DFT results

an O vacancy in amorphous In2O3 (in cells of 150 atoms), Fermi level at the conduction band minimum, against ½O2
functional: HSE06 (relaxed in HSE06)
remark: a learned potential made the glass; not checked against measurements; some of its traps are shallow in r2SCAN, and may ionise in a larger cell
standard deviation over sites of the formation energy (charge 0): 0.46 eV

an O vacancy holding one H in amorphous In-Hf oxide (In:Hf = 5:1), Fermi level at the conduction band minimum, against ½O2 and ½H2
functional: DFT-HSE06
remark: a learned potential made the glass; not checked against measurements
standard deviation over sites of the formation energy (charge +1): 0.37 eV

V_O defect in amorphous In-Sn oxide, In/Sn = 1/1, E_F − E_CBM = 0, Δμ = 0 with respect to ½O2
functional: DD-PBE0
remark: a learned potential made the glass; not checked against measurements; some of its traps are shallow in r2SCAN, and may ionise in a larger cell
standard deviation over sites of the formation energy (charge 0): 0.55 eV

V_O filled by two H in amorphous In-Ga-O, In:Ga = 1:5, E_F at the CBM, chemical potentials referenced to ½O2 and ½H2
functional: DD-PBE0
remark: a learned potential made the glass; not checked against measurements
standard deviation over sites of the formation energy (charge +2): 0.48 eV

amorphous gallium zinc oxide (2:1 Ga:Zn) with one O replaced by N, E_F at the CBM, chemical potentials referenced to ½N2 and ½O2
functional: DD-PBE0
remark: a learned potential made the glass; not checked against measurements, and a related check on crystals missed
standard deviation over sites of the formation energy (charge +1): 0.35 eV
standard deviation over sites of the formation energy (charge -1): 0.36 eV

single H substituting for one O in amorphous Sn–Zn oxide of composition Sn:Zn = 1:1, E_F at the CBM, chemical potentials referenced to ½O2 and ½H2
functional: HISS
remark: a learned potential made the glass; not checked against measurements; some of its traps are shallow in r2SCAN, and may ionise in a larger cell
standard deviation over sites of the formation energy (charge -1): 0.56 eV